Computed values

elementary step AlCl3* → AlCl2* + Cl* on Al3Ta(110) (Al termination) with N(CH3)2 pre-adsorbed at 3.6 per nm², lateral cell area: 1.4 nm² by harmonic transition-state theory on RPBE//rev-vdW-DF2 (remark: no saddle, and the path may rise further; may be too fast, as any rise to the separated fragments isn't counted) => log10(k$_1$/s⁻¹), forward step, T = 200 °C 2.4, log10(k$_1$/s⁻¹), forward step, T = 300 °C 4.1, log10(k$_1$/s⁻¹), forward step, T = 400 °C 5.4, log10 of the reactive uptake coefficient at 300 °C, excluding site blocking by the layer -13.5
alpha-Al$_2$O$_3$ (R-3c), aluminum-site cadmium, charge +1, spin 1, about C3 symmetry, nucleus: Al with 6 O at 1.85 to 1.98 Å, 1.88 Å from the atom with the most spin, mean of 3 alike by PBEsol on HSE06 geometries (remark: the isotropic part lacks core polarization) => ²⁷Al Fermi contact coupling A$_{iso}$ -3.36 MHz, ²⁷Al anisotropic hyperfine constant b (A∥ = a + 2b) 0.47 MHz
T-phase (P42/nmc) Hf$_{0.5}$Zr$_{0.5}$O$_2$ (101) film with 6 layers of metal ions and vacuum on both sides, indexed on a 3.6 × 3.6 × 5.2 Å cell, Hf and Zr in alternate planes, 1×2 cell, bare, doped with 2 Y for Hf and 1 O vacancy per 90 Å² cell, dopants in the middle layers by r2SCAN+rVV10 (remark: not checked against measurements) => mean effective coordination number (ECoN) of Y 7.85, average Y bond length 2.329 Å, average net Bader charge per Y atom 2.26 e, min. Y–Y pair distance 7.23 Å, smallest separation between yttrium and a vacant oxygen site 4.12 Å, mean change in the vectors of bonds distant from the dopant sites 0.13 Å
rhombohedral BaTiO$_3$, oxygen-site selenium by r²SCAN => Bader charge on Se for defect charge state q = +4 0.84 e, Bader charge on Se for defect charge state q = +2 -0.15 e, Bader charge on Se for defect charge state q = 0 -1.02 e